Mg2VN3 [Cmc21], Ni on Mg's site; r2SCAN with HSE06 band edges (remark: further charges may be stable); trap level E_t − E_v (2+/1+) 0.15 eV; trap depth E_c − E_t (0/1−) 0.50 eV
Sc₃OsC₄ (scandium osmium carbide) [C2/m], 189Os Mössbauer spectrum; r²SCAN; Os Mössbauer isomer shift with respect to the ¹⁸⁹Ir source -0.06 mm/s; Os quadrupole interaction eQV_zz 28.09 mm/s; osmium electric field gradient (V_zz) 39.4 ×10²¹ V/m²; electric field gradient asymmetry η at the osmium nucleus 0.24
Nb₄AuZnC₂ (niobium gold zinc carbide) [P6̄m2], 197Au Mössbauer spectrum; r²SCAN; Mössbauer quadrupole splitting of gold -4.03 mm/s; gold electric field gradient (V_zz) -38.0 ×10²¹ V/m²; electric field gradient asymmetry η at the gold nucleus 0.00
gillespite II (BaFeSi₄O₁₀), at 300 K; r2SCAN+U; 50% thermal conductivity accumulation frequency 107 cm⁻¹
RbUS₂ (rubidium uranium sulfide) [R3̄m]; r2SCAN+rVV10; net magnetization 0.75 μ_B/atom
intermetallic La₂IrPdAu [P4/nmm]; r²SCAN; gold electric field gradient (V_zz) -26.0 ×10²¹ V/m²; electric field gradient asymmetry η at the gold nucleus 0.00; magnitude of the Au quadrupole coupling constant 343 MHz; highest Au NQR frequency 172 MHz
rock-salt PbSe [Fm-3m], Se on Pb's site; DD-RSH-CAM (remark: further charges may be stable); trap level E_t − E_v (2+/0) 0.02 eV; trap depth E_c − E_t (2+/0) 0.51 eV; trap level E_t − E_v (0/2−) 0.02 eV; trap depth E_c − E_t (0/2−) 0.50 eV
MnAu₂Br₆ (manganese gold bromide) [C2/c]; r2SCAN+U+rVV10; magnitude of the Au quadrupole coupling constant 212 MHz; highest Au NQR frequency 114 MHz
2H-molybdenum(IV) sulfide, Hᵢ-Ti_Mo; HSE; complex binding energy (energy released on pairing) for Fermi level at the valence band maximum 0.58 eV; complex binding energy (energy released on pairing) for Fermi level in the middle of the gap 1.14 eV; complex binding energy (energy released on pairing) for Fermi level at the conduction band minimum 0.53 eV
CdI2-type hafnium disulphide; r2SCAN with spin–orbit coupling (remark: The undoped crystal's own electrons and holes change the coefficient by 10 μV/K or more up to 10¹⁸ per cm³ at 900 K, and the second set's often at heavier doping and lower temperature too. Those values hang on the gap, and on giving electrons and holes the same relaxation time. r2SCAN usually makes a gap too narrow. HSE06 gives these bands a gap of 1.84 eV); Seebeck coefficient S of the undoped material at 600 K -164 uV/K
CaAuGa5 [P4/mmm]; r²SCAN; gold electric field gradient (V_zz) 2.51 ×10²¹ V/m²; electric field gradient asymmetry η at the gold nucleus 0.00
SrMg₃(CO₃)₄ [R32], at 600 K; r²SCAN; percent 4-phonon contribution to τ⁻¹ of heat-carrying phonons 32; percentage contribution of tunneling to thermal conductivity 34
intermetallic Ti₂VPd [P4/mmm]; r2SCAN with spin–orbit coupling; magnetocrystalline anisotropy K 0.096 MJ/m³; magnetic anisotropy energy (MAE) 0.037 meV per magnetic atom
BiCuW₂O₈ (bismuth copper tungsten oxide) [P1̄], point defect Sn_Bi, in the growth that favours it most; r2SCAN with HSE06 band edges; defect formation energy ΔH_D,q (q = +1, E_F = E_V) 0.20 eV
I-4 Cu2ZnGeTe4(001) on Pnma Sb2Se3(100); r2SCAN+rVV10; interface dipole (ID) 0.76 eV
intermetallic Mg₁₄NbZn [P6̄m2]; r²SCAN; interstitial electron count per f.u. 0.19
SrCu₂SiS₄ [I4̄2m]; r²SCAN; rms vibrational amplitude of strontium in the c direction at 298 K 0.125 Å; Sr RMS displacement ⊥ c at 298 K 0.107 Å; rms vibrational amplitude of copper in the c direction at 298 K 0.160 Å; Cu RMS displacement ⊥ c at 298 K 0.136 Å; rms vibrational amplitude of silicon in the c direction at 298 K 0.093 Å; Si RMS displacement ⊥ c at 298 K 0.085 Å
intermetallic Zr₂NiRuBi₂ [I4̄2d]; GW (G0W0@r2SCAN); calculated band gap 0.67 eV
intermetallic CrFe₃Rh₁₂ [P4/mmm]; r2SCAN with spin–orbit coupling; orbital moment of Cr for c-axis magnetisation 0.010 μB; orbital magnetic moment of chromium with spins along the a axis 0.004 μB
AlSe (aluminium monoselenide) [P6₃/mmc]; r2SCAN with spin–orbit coupling; Seebeck coefficient S_c of the undoped material at 900 K 406 uV/K
Zr₃C (zirconium carbide) [R3̄m]; r²SCAN; ρλ product along the least favorable axis 22.5 ×10⁻¹⁶ Ω m²
Cd5TeS4 [I-4m2]; HSE06 with spin–orbit coupling; intrinsic a-axis conductivity per unit relaxation time (σ_a/τ) at T = 600 K 3.6e-05 ×10¹⁸ per Ω m s; undoped electrical conductivity over relaxation time along the c axis at 600 K 2.7e-05 ×10¹⁸ per Ω m s
intermetallic FeRh₂Ir [I4̄m2]; r²SCAN; iridium electric field gradient (V_zz) 2.57 ×10²¹ V/m²; electric field gradient asymmetry η at the iridium nucleus 0.44; magnitude of the Ir quadrupole coupling constant 50.7 MHz; highest Ir NQR frequency 26.2 MHz
ordered Cd₀.₅Zn₀.₅S [Cm]; r²SCAN; rms displacement of Cd along the a axis at 298 K 0.126 Å; r.m.s. amplitude of vibration of cadmium parallel to the b axis at 298 K 0.125 Å; rms vibrational amplitude of cadmium in the c direction at 298 K 0.121 Å; rms displacement of Zn along the a axis at 298 K 0.110 Å; r.m.s. amplitude of vibration of zinc parallel to the b axis at 298 K 0.114 Å; rms vibrational amplitude of zinc in the c direction at 298 K 0.114 Å
Pu2Os3Si [R-3m]; r²SCAN; osmium electric field gradient (V_zz) -22.9 ×10²¹ V/m²; electric field gradient asymmetry η at the osmium nucleus 0.70; magnitude of the Os quadrupole coupling constant 477 MHz; highest Os NQR frequency 258 MHz
SrBiS₂F [P4/nmm], point defect Cl_S, site 2c at 0.25 0.25 0.81, in the growth that favours it most; r2SCAN+rVV10 with HSE06 band edges (remark: further charges may be stable; By its imaginary polar vibration the perfect crystal would distort at 0 K, and these numbers are for the undistorted form); defect formation energy ΔH_D,q (q = 0, E_F = E_V) 0.28 eV
Au2InAl2 [P63/mmc]; r²SCAN; gold electric field gradient (V_zz) -10.7 ×10²¹ V/m²; electric field gradient asymmetry η at the gold nucleus 0.00; magnitude of the Au quadrupole coupling constant 142 MHz; highest Au NQR frequency 70.8 MHz
Li₅ReO₆ (lithium rhenium oxide) [C2/m], point defect N_O, site 4i at 0.27 0 0.73; r2SCAN with HSE06 band edges; PL peak position for radiative electron capture by the 0 charge state 0.70 eV
Sn(100) deposited on ZnAl₂O₄(001); r2SCAN+rVV10; interlayer distance at the interface 3.01 Å
Sr2P6O17 [P21], Gd on Sr's site, site 2a at 0.19 0 0.38, in the growth that favours it most; r2SCAN with HSE06 band edges; formation energy (E_F = E_g/2) 1.05 eV
Bi₄GeTe₇ [P3̄m1], electrons; HSE06 with spin–orbit coupling; Seebeck coefficient S at T = 900 K and doping concentration 1e+18 cm⁻³ 7 uV/K; Seebeck coefficient S at T = 900 K and doping concentration 1e+19 cm⁻³ -22 uV/K
monolayer BiOCl/Pb(100); r2SCAN+rVV10 with HSE06 band edges (remark: this method failed a lab check: a barrier's change between two contacts, against spectra); electron injection barrier -0.414 eV